Simulation summary

Calculations on Zr2N2O [C2/m] with HSE06+D3(BJ)-ATM yield a computed band gap of 2.89 eV.

Experimentally, unstrained InGaO3 (β-Ga2O3 type, C2/m) has a band gap of 3.3 eV (approximate). Calculations on InGaO3 [R-3] (-2% biaxial strain in the (0001) plane) with HSE06@PBE yield a computed band gap of 3.18 eV.

Calculations on Sr2RuNbO6 [I4/m] with HSE06 yield a computed band gap of 0.00 eV.

Calculations on H4NF [P63mc] (biaxially strained by -0.5% in the (0001) plane) with HSE06@PBE yield a computed band gap of 8.16 eV.

Experimentally, HfO2 (amorphous) has a band gap of 5.7 eV (electron energy loss spectroscopy). With GW (G0W0@PBE), we obtain for tetragonal HfO2 a computed band gap of 6.34 eV.

Calculations on TiSi3O8 [P3m1] with optB88-vdW yield a computed band gap of 4.18 eV.

With SCAN, we obtain for Sc2MnSiN4 [P-6m2] a computed band gap of 0.00 eV.

With LDA, we obtain for ScInO3 [Cm] a computed band gap of 2.63 eV.

Calculations on Fe2Pt3Ni3 [P4mm] (under uniaxial strain of +2% in the [001] direction, other dimensions fixed) with PBE yield a computed band gap of 0.00 eV.

Calculations on CuAu-ordered AlGaAs2 with TASK yield a computed band gap of 1.87 eV.

With HSE06@PBE, we obtain for Cs2S [P63/mmc] a computed band gap of 3.08 eV.

In experiments on unstrained MgTe (β, wurtzite, P63mc), the band gap is 3.49 eV (direct). Calculations on wurtzite MgTe [P63mc] (+0.8% axial strain in the [0001] direction) with HSE06@PBE yield a computed band gap of 3.10 eV.

Calculations on a two-dimensional crystal of TaS2 (ε_biax = +3.2% in plane) with BLYP yield a computed band gap of 0.00 eV.

Calculations on W3MoO12 [P4/mmm] with HSE06@PBE yield a computed band gap of 1.82 eV.

With WC, we obtain for LiBiZrTiO6 [Cm] a computed band gap of 2.94 eV.

With LDA, we obtain for NaScF4 [P-6] (biaxially strained by +1% in the (11-20) plane) a computed band gap of 5.90 eV.

In experiments on unstrained C (diamond), the band gap is 5.5 eV (indirect, CVD diamond, EELS). Calculations on lonsdaleite (C) [P63/mmc] (+2% biaxial strain in the (0001) plane) with GW (G0W0@PBE) yield a computed band gap of 4.64 eV.

Calculations on Au4InSb [R3] with PBEsol yield a computed band gap of 0.00 eV.

In the lab, unstrained YN (Fm-3m) shows a band gap of 1.5 eV. Calculations on rock salt YN (+1.6% (001) biaxial strain, out-of-plane dimension fixed) with PBE0 yield a computed band gap of 1.82 eV.

Calculations on CrTaN2 [P4/mmm] (ferromagnetic (100) sheets with alternating magnetization) with TPSS yield a computed band gap of 0.00 eV.

Calculations on YNbCoAu [Amm2] (+0.75% axial strain in the [001] direction) with LDA yield a computed band gap of 0.00 eV.

Calculations on Ta2ReMoP4 [Pmm2] with LDA yield a computed band gap of 0.00 eV.

When HfSe2 (P-3m1) is measured, the band gap is 1.13 eV (n-type). With PBE, we obtain for HfSe2 [P42/nmc] a computed band gap of 0.18 eV.

With HSE06, we obtain for Cu2ZnGeTe4 [I-4] (-1.6% biaxial strain in the (001) plane) a computed band gap of 0.51 eV.